First-principles data

Compound; Space group; System; Method; Remark; Result
gaseous Pt(OH)2; -; name: dihydroxoplatinum; ωB97M-V//ωB97X-D3(BJ); "not checked against measurements; a ground state's spin is unsure; spin-contaminated"; VIE 9.74 eV
gaseous In(CF3)3; -; name: tris(trifluoromethyl)indium; binary-encounter-Bethe (BEB) theory on Hartree-Fock orbitals with an ωB97M-V threshold; not checked against measurements; "electron-impact ionization rate constant (Maxwellian EEDF, Te = 2 eV) 7.7e-17 m³/s; electron-impact ionization rate constant (Maxwellian EEDF, Te = 3 eV) 8e-16 m³/s; electron-impact ionization rate constant (Maxwellian EEDF, Te = 5 eV) 7.2e-15 m³/s; electron-impact ionization rate constant (Maxwellian EEDF, Te = 10 eV) 5.6e-14 m³/s"
reaction MoO2Cl2(g) + 3/8 (CH3)2NNH2(g) → Mo(s) + 3/4 CO2(g) + 3/8 N2(g) + 2 HCl(g) + 1/2 H2O(g); -; -; ωB97M-V with measured sublimation enthalpies; this method missed its lab check; enthalpy of reaction at 298 K -0.69 eV
N-doped 2H-MoSe2 (P63/mmc) with 2.08% of Se sites substituted (6.7×10²⁰ cm⁻³); -; bulk layered structure, periodically repeated neutral impurities, r2SCAN+rVV10 lattice of the pure host, spin-orbit coupling not included; r2SCAN on r2SCAN+rVV10 geometries; "not checked against measurements; its carriers are neither clearly free nor bound; the valence band edge is ill-defined"; "theoretical average energy above Ev of the dopant-induced gap band in the minority-spin channel 0.12 eV; theoretical lowest energy of the in-gap impurity band in the minority-spin channel with respect to the valence band edge 0.02 eV; theoretical upper limit of the minority-spin band of impurity gap states above the valence-band maximum (VBM) 0.25 eV; filling fraction of the minority-spin dopant-induced band in the bandgap 17 %; weight of the minority-spin in-gap impurity states on the N site 12 %; in-gap IB weight on the NN atoms of N (minority spin, ↓) 16 %"
monoclinic HfO2; #14; gold dopant on a hafnium site, overall spin moment 0 μB when the defect charge is +1, 1 μB when it is 0, metastable arrangement when it is 0; DD-r2SCAN; "one charge is never the lowest (negative U); the host also self-traps holes; such values missed their lab check"; luminescence band width at 0 K for capture of a hole by the defect with charge 0 0.56 eV
substitutional In at the Co site 0.7 Å below the Si-terminated CoSi2(111) surface; -; In moves off-site on relaxation; BEEF-vdW on rescaled rev-vdW-DF2 geometries; "the same calculation in rev-vdW-DF2 missed its lab check on pure metals; the thin clean slab is slightly more stable with its upper planes slid"; substitution energy ΔE_sub (In source: InH3 gas minus 3/2 H2, Co sink: bulk ferromagnetic Co) -0.75 eV
amorphous InGaZnO4; -; "O atom (bonded to 1 In, 1 Ga and 2 Zn; 2.90 Å from the defect) at an O vacancy holding one H (charge -1; as H on metal; the missing O was bonded to 1 Ga and 2 Zn; nearest metals Ga at 1.7 Å, Zn at 1.9 Å, Zn at 2.1 Å, Ga at 3.2 Å and Ga at 3.6 Å)"; DFT-r2SCAN; "such values missed their lab check; a learned potential made the glass; it may ionize in a larger cell; metals trap two of the electrons, and in HSE06 such forms are almost never as stable as charge +1"; "nuclear quadrupole coupling constant C_Q of ¹⁷O -2.68 MHz; EFG tensor asymmetry 0.81"
NbS; P-6m2; (10-11) top surface, current along [-12-10], single crystal with fully diffuse surfaces; r2SCAN + a Boltzmann size-effect model; "not checked against measurements; its bulk resistivity comes from a calculation that missed its lab check"; "resistivity at 295 K for a film thickness of 5 nm 33.3 μΩ-cm; resistivity at 295 K for a film thickness of 10 nm 28.0 μΩ-cm; resistivity at 295 K for a film thickness of 20 nm 25.5 μΩ-cm"
amorphous MoO3 with 4.1 OH/nm² (model of the native oxide on Mo); -; reaction O-H* + HfI4 → O-HfI3* + HI, 1.46 nm² periodic slab, gas held at 10 Pa; transition-state theory on r2SCAN+rVV10; "this method missed its lab check on sticking probabilities; one patch of a glass that a learned potential made"; "log10 of the reverse rate constant in s⁻¹ at 250 °C 8.5; log10 of the reaction probability per surface collision at 250 °C 0.0"
H atom transfer from adsorbed SiHF to the Si-terminated Mo3Si(110) surface, leaving SiF*; -; -; optB88-vdW//rev-vdW-DF2; "the same calculation in rev-vdW-DF2 missed its lab check; the top lies below the separated reactants or products"; forward barrier Ea,fwd, referenced to the adsorbed reactant 0.21 eV
gaseous CoFCl2; -; name: dichlorofluorocobalt; ωB97X-D3(BJ); -; "q_Hirshfeld(Co) 0.51 e; q_Hirshfeld(F) -0.24 e; Hirshfeld (stockholder) charge of each Cl atom -0.13 e; Hirshfeld spin on Co 2.99; Hirshfeld spin on F 0.30; Hirshfeld spin on each Cl 0.36"
the gas-phase reaction Al(CH3CH(CH2)CH3)2(iPr-amd) → Al(CH3CH(CH2)CH3)2 + iPr-amd; -; iPr-amd: N,N'-diisopropylacetamidinate; rev-vdW-DF2//PBE0-D3(BJ); not checked against measurements; heat of reaction, ΔH, at 298 K 481.2 kJ/mol
gas-phase reaction SnMe2Cl2 → SnMe2Cl + Cl; -; -; a collision-limit estimate on ωB97M(2)//PBE0-D3(BJ); not checked against measurements; "log10(k∞,max/s⁻¹) at 200 °C -26.6; log10(k∞,max/s⁻¹) at 300 °C -19.0; log10(k∞,max/s⁻¹) at 400 °C -13.6"
gaseous SnCl2(OtBu); -; name: (tert-butoxo)dichlorotin; PBE0-D3(BJ)//ωB97X-D3(BJ); not checked against measurements; "VIE 8.83 eV; vertical electron affinity (VEA) 2.79 eV; electron affinity (adiabatic) 3.63 eV; anion VDE 4.22 eV"
β-phase Si3N4 (0001) surface with areal densities of 6.0 NH2/nm² and 6.0 NH/nm²; -; band of the symmetric N-H stretch of weakly hydrogen-bonded NH2 bonded to Si (4 modes per cell) at the reacting site after the step N-H* + MoF6 → N-MoF5* + HF, A_cell = 1.5 nm²; rev-vdW-DF2; "such values missed their lab check in r2SCAN+rVV10; the product may have lower forms"; harmonic band position averaged over modes with intensities as weights 3413 cm-1
first intermediate species in the splitting of the Ge–O linkage of Ge(OH)F2–OGe(OH)3 (a molecular cluster model of GeO2) by HF attack in water; -; "3 further explicit waters, etchant at 1 mol/L, associative path; at this point: adduct"; ωB97M-V/SMD//B3LYP-D4; -; "Wiberg bond order (WBO) of the germanium–oxygen bond to the leaving group 0.71; partial charge on the central Ge from IAO population analysis 1.86 e; charge of the departing O atom in the intrinsic atomic orbital basis -0.93 e"